Calculated properties

According to mBJ, Pb₄CdTe₃Se₂ (space group C2/m) (remark: doubtful) has a hole effective mass mh* harmonically averaged over directions of 0.253 m_e.

At the r2SCAN meta-GGA level, Cs3NaMoWO8 (space group P3m1) (remark: doubtful) shows a hole effective mass mh* harmonically averaged over directions of 4.153 m_e.

At the AM05 level, SrAl2O4 (space group P21/m) (remark: doubtful) shows a hole effective mass mh* harmonically averaged over directions of 1.028 m_e.

At the r2SCAN meta-GGA level, HfTeH2 (space group R3m) shows a hole effective mass mh* harmonically averaged over directions of 0.270 m_e.

At the HISS+SOC level, Ag₂LiAsTe₄ (space group I4̄) shows a hole effective mass mh* harmonically averaged over directions of 0.223 m_e.

At the r2SCAN meta-GGA level, Ca₃Zn₃Bi₂SbH₃ (space group R3) shows a hole effective mass mh* harmonically averaged over directions of 0.135 m_e, an ω_max(Γ) of the simulation cell of 1385 cm⁻¹ and an enthalpy of mixing ΔH_mix from the P3m1 end members CaZnSbH and CaZnBiH of 0.854 meV/atom.

According to TM, RbKScF₅ (space group Pmmm) (remark: doubtful) has a hole effective mass mh* harmonically averaged over directions of 4.018 m_e.

According to AK13, In₂AlP₂N (space group Cm) (remark: doubtful) has a hole effective mass mh* harmonically averaged over directions of 0.351 m_e.

According to DFT-LDA, Rb₄BeP₂ (space group R3̄m) has a hole effective mass mh* harmonically averaged over directions of 1.485 m_e.

According to r2SCAN meta-GGA, Cu₃AlGa₂O₆ (space group C2/m) (remark: doubtful) has a hole effective mass mh* harmonically averaged over directions of 2.099 m_e.

According to DFT-LDA, Al₂SSe₂ (space group I4₁md) has a hole effective mass mh* harmonically averaged over directions of 0.454 m_e.

According to AK13, Ba2AgP (space group R3m) (remark: doubtful) has a hole effective mass mh* harmonically averaged over directions of 2.329 m_e.

At the GGA-PBEsol level, InSiCN (space group P3m1) shows a hole effective mass mh* harmonically averaged over directions of 0.531 m_e, a Voigt–Reuss–Hill shear modulus of 99.23 GPa, a polycrystalline Young's modulus (Hill) of 249.9 GPa, an elastic stiffness coefficient c11 of 312.7 GPa and an elastic stiffness coefficient c12 of 97.21 GPa.

According to r²SCAN+rVV10, Cd₃ZnS₃Te (space group R3m) has a hole effective mass mh* harmonically averaged over directions of 0.322 m_e.

According to r2SCAN meta-GGA, Mg₂Zn₂STe₃ (space group Pmm2) has a hole effective mass mh* harmonically averaged over directions of 0.505 m_e, an ω_max(Γ) of the simulation cell of 338.7 cm⁻¹ and an enthalpy of mixing ΔH_mix from the Pmm2 end members Mg₄STe₃ and Zn₄STe₃ of 18.43 meV/atom.

According to r2SCAN meta-GGA, GaAl4N5 (space group I-4) has a hole effective mass mh* harmonically averaged over directions of 0.643 m_e.

At the r2SCAN meta-GGA level, KNaCu2Br4 (space group I222) shows a hole effective mass mh* harmonically averaged over directions of 1.247 m_e.

According to r2SCAN meta-GGA, Na₂YBiTe₄ (space group P2/m) has a hole effective mass mh* harmonically averaged over directions of 0.389 m_e and an ω_max(Γ) of the simulation cell of 173.0 cm⁻¹.

At the r2SCAN meta-GGA level, SnGe₂SiO₈ (space group Cmmm) shows a hole effective mass mh* harmonically averaged over directions of 1.422 m_e.

At the PBEsol+D3 level, BeMgCd₂TeSe₃ (space group Cm) shows a hole effective mass mh* harmonically averaged over directions of 0.292 m_e.

At the r2SCAN meta-GGA level, Cu₄Zn₂SiGeSe₅S₃ (space group P1) shows a hole effective mass mh* harmonically averaged over directions of 0.435 m_e, an ω_max(Γ) of the simulation cell of 470.9 cm⁻¹ and an enthalpy of mixing ΔH_mix from the P1 end members Cu₄Zn₂Si₂Se₅S₃ and Cu₄Zn₂Ge₂Se₅S₃ of -0.876 meV/atom.

At the rMGGAC level, BeZn4STe4 (space group I-4) shows a hole effective mass mh* harmonically averaged over directions of 0.352 m_e.

At the LAK level, TiOsAl2 (space group F-43m) shows a hole effective mass mh* harmonically averaged over directions of 0.558 m_e.

At the GGA-PBEsol level, RaPdO3 (space group P63mc) shows a hole effective mass mh* harmonically averaged over directions of 1.771 m_e, a Voigt–Reuss–Hill shear modulus of 28.81 GPa, a polycrystalline Young's modulus (Hill) of 75.76 GPa, an elastic stiffness coefficient c11 of 119.3 GPa, an elastic stiffness coefficient c12 of 46.16 GPa and an elastic stiffness coefficient c13 of 26.22 GPa.

At the r²SCAN+D3(BJ) level, CuC2N3 (space group Cmcm) (remark: doubtful) shows a hole effective mass mh* harmonically averaged over directions of 0.994 m_e.

At the GGA-PBEsol level, AlNbO₄ (space group Cmmm) shows a hole effective mass mh* harmonically averaged over directions of 1.642 m_e, a Voigt–Reuss–Hill shear modulus of 119.6 GPa, a polycrystalline Young's modulus (Hill) of 304.2 GPa, a VRH Poisson's ratio of 0.272 and a speed of sound (longitudinal, polycrystalline) of 8.790 km s⁻¹.

At the GGA-PBEsol level, RbGaGeBrCl₅ (space group P1) (remark: doubtful) shows a hole effective mass mh* harmonically averaged over directions of 4.247 m_e.

According to DFT-LDA, CaIn₂PbCl₆ (space group R3) has a hole effective mass mh* harmonically averaged over directions of 2.343 m_e.

At the MGGAC level, AgBS₂ (space group I4̄2d) shows a hole effective mass mh* harmonically averaged over directions of 0.901 m_e.

At the GGA-PBEsol level, HgCN₂ (space group I4̄2d) (remark: doubtful) shows a hole effective mass mh* harmonically averaged over directions of 1.432 m_e.

At the r2SCAN meta-GGA level, SrBiSbSnO₆ (space group R3) (remark: doubtful) shows a hole effective mass mh* harmonically averaged over directions of 5.689 m_e.

According to GGA-PBEsol, K₂CdSiS₄ (space group C2) (remark: doubtful: it relaxed to a cell whose proportions differ from the given one's by over 8%) has a hole effective mass mh* harmonically averaged over directions of 2.435 m_e.